Computed values

compound  space group  method  result  experiment
Y2CO  R-3m  r²SCAN  ρ 5.57 g/cm3; signed distance to the hull of all other phases (positive above) 8 meV per atom; cohesive energy (E_coh) 6.62 eV atom⁻¹  -
Zn2P2Se6  C2/m, No. 12  vdW-DF3-opt2  ρ 4.84 g/cm3; signed distance to the hull of all other phases (positive above) 17 meV per atom  -
Mn3AgAu  P4/nmm, No. 129  r²SCAN  ρ 9.83 g/cm3; signed distance to the hull of all other phases (positive above) 8 meV per atom; cohesive energy (E_coh) 3.39 eV atom⁻¹; total density of states (TDOS) at EF 0.31 per eV per atom  -
ordered K0.7Na0.3Cl  Cmmm, No. 65  r²SCAN  ρ 2.01 g/cm3; signed distance to the hull of all other phases (positive above) 36 meV per atom; cohesive energy (E_coh) 3.27 eV atom⁻¹  K0.7Na0.3Cl (alloy, Fm-3m): density 2.0117 g/cm³ (directly measured bulk density, includes Schottky defects)
Sr4GaGe3  Pmm2, No. 25  r²SCAN  ρ 4.51 g/cm3; signed distance to the hull of all other phases (positive above) 9 meV per atom; cohesive energy (E_coh) 3.40 eV atom⁻¹; total density of states (TDOS) at EF 0.26 per eV per atom  -
ordered AgTe0.25S1.75  Pm, No. 6  r²SCAN  ρ 5.09 g/cm3; signed distance to the hull of all other phases (positive above) 26 meV per atom; cohesive energy (E_coh) 2.93 eV atom⁻¹; total density of states (TDOS) at EF 0.43 per eV per atom  -
LiMgCdIn  F-43m  r²SCAN  ρ 5.30 g/cm3; signed distance to the hull of all other phases (positive above) 55 meV per atom; cohesive energy (E_coh) 1.88 eV atom⁻¹; total density of states (TDOS) at EF 0.22 per eV per atom  -
ordered Hf0.5Zr0.5Tc2  F-43m, No. 216  r²SCAN  ρ 10.86 g/cm3; cohesive energy (E_coh) 6.53 eV atom⁻¹; total density of states (TDOS) at EF 1.102 per eV per atom  -
Nd2PbC  P63/mmc, No. 194  r²SCAN  ρ 8.12 g/cm3; total density of states (TDOS) at EF 0.619 per eV per atom  -
Ga6Al  R-3m, No. 166  r2SCAN+rVV10  ρ 6.12 g/cm3; cohesive energy (E_coh) 3.02 eV atom⁻¹; total density of states (TDOS) at EF 0.391 per eV per atom  -
ThZr3Se6  C2/m, No. 12  r2SCAN+rVV10  ρ 6.46 g/cm3; signed distance to the hull of all other phases (positive above) 48 meV per atom; cohesive energy (E_coh) 5.73 eV atom⁻¹; total density of states (TDOS) at EF 0.62 per eV per atom  -
LaInSiS4  P21  r²SCAN  ρ 3.65 g/cm3; cohesive energy (E_coh) 4.62 eV atom⁻¹  -